Q: What does DFT-LDA give for the (010) facet of PtIrSi$_2$ [P2$_1$/m, #11] (film 3.5 angstroms in thickness)?
A: The E$_{vac}$ − E$_F$ is 4.80 eV.

Task: estimate the HSE06 hybrid DFT result for ordered Al$_{0.25}$In$_{0.75}$As$_{0.5}$Sb$_{0.5}$ [Fmm2, #42] (remark: doubtful: it includes the strain energy of another functional's geometry).
Answer: E$_{mix}$ (ref. In$_2$AsSb and Al$_2$AsSb, both P$\bar{4}$m2) 2.339 meV/atom

Task: estimate the SevenNet-l3i5 (machine-learned potential) result for the (010) facet of HfK$_4$CS$_6$ [Imm2, #44] (film 11.3 angstroms in thickness).
Answer: E$_{surf}$ 0.20 J/m2

Q: What does HSEsol give for Ge substituting for Sn in ordered Sn$_{0.2}$Si$_{0.8}$C [R3m, #160] (sublattice concentration 1/4)?
A: The calculated largest energy gap near the Fermi level is 2.022 eV and the calculated highest occupied to lowest unoccupied eigenvalue gap is 2.022 eV.

Q: What does HSE03 give for the (10-10) surface of hexagonal-diamond Ge [P63/mmc] (13.8 Å film, hydrogen-capped)?
A: The ionization potential is 4.43 eV.

Task: estimate the DFT-LDA result for the (11-20) surface of FeCoNi [P3m1] (3.7 Å film).
Answer: net magnetic moment μ 1.74 μB per atom

Q: What does r2SCAN meta-GGA give for Ti$_2$Zr$_2$CN$_3$ [R$\bar{3}$m, #166]?
A: The near-Fermi-level density of states (DOS, window half-width ≈ 0.4 eV) is 0.326 states/eV per atom.

Task: estimate the r2SCAN meta-GGA result for a two-dimensional (2D) nanosheet of GeSSe (remark: doubtful).
Answer: conduction band minimum below the vacuum level 5.97 eV

Task: estimate the PET-OMAD-S (machine-learned potential) result for ordered In$_{0.25}$Al$_{0.75}$As$_{0.25}$P$_{0.75}$ [Cm, #8].
Answer: highest Γ-point phonon frequency of the simulation cell 431.2 cm-1 and E$_{mix}$ (ref. InAl$_3$P$_4$ and InAl$_3$As$_4$, both I$\bar{4}$2m) 2.014 meV/atom

Q: What does DFT (PBEsol) give for TaNbAs2 [Imm2] (under +0.5% of biaxial strain in the (001) plane ({001} on the underlying tetragonal axes))?
A: The unit-cell parameter a is 3.442 Å, the length of lattice vector b is 3.460 Å and the c is 11.55 Å.

Task: estimate the DFT (PBE) result for a neutral Hf vacancy in baddeleyite-type hafnium oxide (24-site supercell, μ_Hf at the Hf-rich limit) (remark: doubtful: it includes the strain energy of another functional's geometry).
Answer: defect formation energy 16.18 eV

Q: What does DFT (PBE) give for a thin film exposing the (10$\bar{1}$1) face of Sb (antimony) (t ≈ 11 Å, outermost Sb atoms replaced with Bi)?
A: The mean nearest-neighbour distance is 3.005 Å and the thickness between the outermost atoms is 9.081 Å.

Task: estimate the DFT (PBEsol) result for a neutral Ge-site vacancy in CeMn₂Ge₂ [I4/mmm] (25-atom simulation cell, with respect to the elemental phases).
Answer: defect formation energy 3.50 eV

Q: What does DFT (PBE) give for a neutral Si-on-Ge antisite (next to 1 Pb and 3 Si) in PbSiGe$_2$ [P3m1, #156] (32 atoms per supercell, pure elements as reference)?
A: The defect formation energy is 0.23 eV.

Q: What does SevenNet-l3i5 (machine-learned potential) give for Zn substituting for In in tetragonal TlInSe2 [I4/mcm] (1 in 8)?
A: The substitution energy E$_{sub}$ is 0.41 eV.

Q: What does DFT (PBEsol) give for the (110) facet of KCsSiF$_6$ [F$\bar{4}$3m, #216] (film 6.1 angstroms in thickness)?
A: The E$_{surf}$ is 0.11 J/m2.